Simulation summary

RuSrF₆ [P-1]
functional: r2SCAN
electrons per atom (filled shells, Ru 4d): 5.6
band centre from the valence band top (filled shells, Ru 4d): -4.02 eV
electrons per atom (filled shells, F 2p): 5.6
band centre from the valence band top (filled shells, F 2p): -4.78 eV

AcSrON [P4/mmm]
functional: r2SCAN
electrons per atom (filled shells, Ac 6d): 1.4
band centre from the valence band top (filled shells, Ac 6d): -2.51 eV
electrons per atom (filled shells, Ac 5f): 0.4
band centre from the valence band top (filled shells, Ac 5f): -2.47 eV
electrons per atom (filled shells, O 2p): 5.1
band centre from the valence band top (filled shells, O 2p): -3.49 eV

PuFr₂O₂Br₄ [P2₁/c]
functional: r2SCAN+U
electrons per atom (filled shells, Pu 6d): 1.7
band centre from the valence band top (filled shells, Pu 6d): -3.00 eV
electrons per atom (filled shells, Pu 5f): 4.9
band centre from the valence band top (filled shells, Pu 5f): -2.27 eV
electrons per atom (filled shells, O 2p): 4.1
band centre from the valence band top (filled shells, O 2p): -3.71 eV

tritin tetroxide [P4₂/mbc]
functional: r2SCAN
electrons per atom (filled shells, Sn 5s): 1.3
band centre from the valence band top (filled shells, Sn 5s): -5.06 eV
electrons per atom (filled shells, Sn 5p): 1.1
band centre from the valence band top (filled shells, Sn 5p): -3.98 eV
electrons per atom (filled shells, O 2p): 5.0
band centre from the valence band top (filled shells, O 2p): -4.11 eV

PtSnGe [F-43m]
functional: r2SCAN
electrons per atom (filled shells, Ge 4s): 1.6
band centre from the Fermi level (filled shells, Ge 4s): -8.60 eV
electrons per atom (filled shells, Ge 4p): 2.6
band centre from the Fermi level (filled shells, Ge 4p): -4.12 eV

SbCl₂F₅ [P-1]
functional: r2SCAN+rVV10
electrons per atom (filled shells, Sb 5s): 0.6
band centre from the valence band top (filled shells, Sb 5s): -10.20 eV
electrons per atom (filled shells, Sb 5p): 0.8
band centre from the valence band top (filled shells, Sb 5p): -6.89 eV
electrons per atom (filled shells, Cl 3p): 4.8
band centre from the valence band top (filled shells, Cl 3p): -1.97 eV

Pd4Au2Bi3 [C2/m]
functional: r2SCAN
electrons per atom (filled shells, Bi 6p): 3.1
band centre from the Fermi level (filled shells, Bi 6p): -3.80 eV

Mg14FeBi [P-6m2]
functional: r2SCAN
electrons per atom (filled shells, Fe 3d): 6.7
band centre from the Fermi level (filled shells, Fe 3d): -3.00 eV
electrons per atom (filled shells, Bi 6s): 1.9
band centre from the Fermi level (filled shells, Bi 6s): -11.54 eV
electrons per atom (filled shells, Bi 6p): 4.7
band centre from the Fermi level (filled shells, Bi 6p): -3.43 eV

RhMoSi [Pnma]
functional: r2SCAN
electrons per atom (filled shells, Mo 4d): 5.3
band centre from the Fermi level (filled shells, Mo 4d): -2.71 eV
electrons per atom (filled shells, Rh 4d): 8.3
band centre from the Fermi level (filled shells, Rh 4d): -3.70 eV
electrons per atom (filled shells, Si 3p): 2.8
band centre from the Fermi level (filled shells, Si 3p): -4.46 eV

PbInI3 [R-3]
functional: r2SCAN+rVV10
electrons per atom (filled shells, Pb 6s): 2.0
band centre from the valence band top (filled shells, Pb 6s): -7.84 eV
electrons per atom (filled shells, Pb 6p): 1.6
electrons per atom (filled shells, In 5s): 1.9
band centre from the valence band top (filled shells, In 5s): -3.15 eV
electrons per atom (filled shells, In 5p): 1.0

IrLa₄Ge [P2₁/m]
functional: r2SCAN
electrons per atom (filled shells, Ge 4s): 1.4
band centre from the Fermi level (filled shells, Ge 4s): -7.90 eV
electrons per atom (filled shells, Ge 4p): 3.0
band centre from the Fermi level (filled shells, Ge 4p): -1.71 eV

Ga₂V₂Nb [P4/mbm]
functional: r2SCAN
electrons per atom (filled shells, Nb 4d): 4.3
band centre from the Fermi level (filled shells, Nb 4d): -1.78 eV
electrons per atom (filled shells, V 3d): 3.9
band centre from the Fermi level (filled shells, V 3d): -1.45 eV
electrons per atom (filled shells, Ga 4s): 1.1
band centre from the Fermi level (filled shells, Ga 4s): -7.07 eV